IrNiLa (C2/m, #12) / DFT (r2SCAN) / average volume of lanthanum atoms by Bader partitioning 20.5 Å^3 / average volume of nickel atoms by Bader partitioning 14.2 Å^3 / average volume of iridium atoms by Bader partitioning 21.8 Å^3
α-RuI3 (R-3, #148) / hybrid DFT (HSE06) / computed electronic band gap 0.9 eV
UAg6F12 (R-3, #148) / DFT (r2SCAN) / ρλ along the worst axis 369 ×10⁻¹⁶ Ω m² / transport spin polarization Pt -99 %
LiMoO6As (Pna2_1, #33) / DFT (r2SCAN) / average volume of lithium atoms by Bader partitioning 2.9 Å^3 / average volume of molybdenum atoms by Bader partitioning 9.0 Å^3 / average volume of arsenic atoms by Bader partitioning 7.7 Å^3 / average volume of oxygen atoms by Bader partitioning 13.9 Å^3
CuTcO4 (Cmcm) / r2SCAN shifted to the HSE06 gap / index of refraction for a-polarized light (589 nm) 4.02 / refractive index at 589 nm for light polarized along b 4.34 / refractive index along the c axis at 589 nm 1.92
Sn3As (Pmm2, #25) / r2SCAN+rVV10 / perceptual lightness L* 89 / a* 0.00 / b* coordinate in CIELAB colour space 0.00 / C* value in CIELAB color space 0.00
Fe5Hf4Sc (P4/mmm, #123) / DFT (r2SCAN) / real part of the dielectric constant at a wavelength of 633 nm 8.4 / ε2 at 633 nm 24
Co5MoZr6 (Cmmm, #65) / DFT (r2SCAN) / shortest Zr–Co bond length 2.77 Å / shortest Zr–Mo bond length 2.81 Å
Au4Ca5Ge (P4/mmm, #123) / DFT (r2SCAN) / N(EF) with SOC 0.57 per eV per atom
MnCe2Tl3S6 (C2/m, #12) / r2SCAN+rVV10 / Tl 6s PDOS at EF (states/eV/Tl atom) 0.004 / Tl 6p PDOS at EF (states/eV/Tl atom) 0.007 / Ce 5d PDOS at EF (states/eV/Ce atom) 0.007 / Ce 4f PDOS at EF (states/eV/Ce atom) 5.51 / Mn 3d PDOS at EF (states/eV/Mn atom) 0.006 / S 3p PDOS at EF (states/eV/S atom) 0.007
Ga4In5Cs3 (I-4m2, #119) / DFT (r2SCAN) / cell volume per atom 31 A^3/atom
Mn2Hf (R-3m, #166) / DFT (r2SCAN) / Hf 5d PDOS at EF (states/eV/Hf atom) 0.53 / Mn 3d PDOS at EF (states/eV/Mn atom) 0.52
Cr2CaCs3Br9 (P-3m1, #164) / r2SCAN+U+rVV10 / magnetic moment at the Cr site 3.69 Bohr magnetons
PuPb2SrO6 (C2/m, #12) / r2SCAN+U / electron occupation of the 6s subshell per lead atom 1.7 / occupied Pb 6s band center relative to the valence band maximum -5.60 eV / electron occupation of the 6p subshell per lead atom 1.0 / occupied Pb 6p band center relative to the valence band maximum -2.42 eV / electron occupation of the 6d subshell per plutonium atom 1.6 / occupied Pu 6d band center relative to the valence band maximum -3.90 eV
GaH2Br5 (P1, #1) / r2SCAN+rVV10 / occupied Br 4p band center relative to the valence band maximum -1.61 eV
C14H20O6 (P-1, #2) / r2SCAN+rVV10 / electron occupation of the 2p subshell per carbon atom 2.7 / occupied C 2p band center relative to the valence band maximum -5.03 eV / electron occupation of the 1s subshell per hydrogen atom 0.6 / occupied H 1s band center relative to the valence band maximum -5.00 eV / electron occupation of the 2p subshell per oxygen atom 4.5 / occupied O 2p band center relative to the valence band maximum -4.41 eV
CaRuCl6 (C2/m) / r2SCAN+rVV10 / conduction-band effective mass 16.00 m_e
Pu7AsBr12 (R-3) / r2SCAN+U / centre of gravity of the occupied As 4p states with respect to the Fermi energy -2.88 eV / electron occupation of the 4p subshell per bromine atom 5.3 / centre of gravity of the occupied Br 4p states with respect to the Fermi energy -5.01 eV
AlAuHf (P-62m, #189) / DFT (r2SCAN) / solar absorptance αs (opaque) 46 % / luminous transmittance of a 10 nm thick film 21 % / width of the hyperbolic frequency range 0.00 eV / average interband ε₂ between 800 and 2500 nm 32
Eu4NaS5 (I4/m, #87) / r2SCAN+rVV10 / plasma energy 0.84 eV / RMS Fermi velocity 0.76 ×10⁵ m/s / interconnect figure of merit ρλ 58.0 ×10⁻¹⁶ Ω m² / lowest Drude plasma frequency 0.70 eV / highest plasma frequency ωp in any direction 1.06 eV / ρλ product along the best axis 37.4 ×10⁻¹⁶ Ω m²
In2Ta2NbSe6 (R32) / DFT (r2SCAN) / E_form -0.8 eV per atom
Mn2SrBaO5 (P4/mmm, #123) / hybrid DFT (HSE06) / magnitude of the largest Mn magnetic moment within atomic spheres 3.20 Bohr magnetons
cubic perovskite NiAgF3 (Pm-3m, #221) / r2SCAN+U / average nickel spin moment with its induced spin polarisation included 2 Bohr magnetons
V3FeN (Cmcm) / DFT (r2SCAN) / average QTAIM charge of V 0.97 e / average QTAIM charge of Fe -1.16 e / average QTAIM charge of N -1.75 e
AlScCu2O4 (P-3m1, #164) / DFT (r2SCAN) / n-type DOS effective mass 0.73 m_e / Nc at 300 K 1.5e+19 cm⁻³ / energy separation to the next conduction band 1.41 eV / hole mass 2.7 m_e / hole DOS mass mdh 17 m_e / NV (300 K) 1.7e+21 cm⁻³
Al2ZnPd5 (Pbam, #55) / DFT (r2SCAN) / ε2^inter(3 eV) 9.6 / ε2^inter(5 eV) 5.7
Sc2N (P6_3mc, #186) / DFT (r2SCAN) / shear modulus G 53.2 GPa / Young's modulus (Y) 136 GPa / Poisson's ratio ν 0.28 / crystal density 3.58 g/cm^3 / bulk modulus (K) 103 GPa / universal anisotropy index (5G_V/GR + KV/KR − 6) 2.9
LiNpS2 (I41/amd) / DFT (r2SCAN) / magnitude of the spin contribution to the neptunium magnetic moment in the presence of SOC 3.48 Bohr magnetons / net spin magnetic moment including spin–orbit interaction 3.87 μB per formula unit
Mo2NbGe6 (C222, #21) / DFT (r2SCAN) / electron occupation of the 4d subshell per niobium atom 4.6 / centre of gravity of the occupied Nb 4d states with respect to the Fermi energy -2.84 eV / electron occupation of the 4d subshell per molybdenum atom 5.5 / centre of gravity of the occupied Mo 4d states with respect to the Fermi energy -2.78 eV / electron occupation of the 4s subshell per germanium atom 1.3 / centre of gravity of the occupied Ge 4s states with respect to the Fermi energy -9.22 eV
SnAgNaCl4 (Imma, #74) / r2SCAN+rVV10 shifted to the HSE06 gap / refractive index n (λ → ∞) 1.94 / optical dielectric constant 3.75 / RI at 589 nm 2.01 / Δn (long-wavelength limit) 0.032 / birefringence (λ = 589 nm) 0.030 / constringence 18
Pt3NiTi (C2/m, #12) / DFT (r2SCAN) / Ti 3d PDOS at EF (states/eV/Ti atom) 0.50 / Ni 3d PDOS at EF (states/eV/Ni atom) 1.40 / Pt 5d PDOS at EF (states/eV/Pt atom) 0.47
InZnCa2 (P4/mmm, #123) / DFT (r2SCAN) / C_abs/V of a small sphere in water (400–700 nm) 26 μm²/μm³ / C_abs/V of a small sphere in water (700–1350 nm) 6.7 μm²/μm³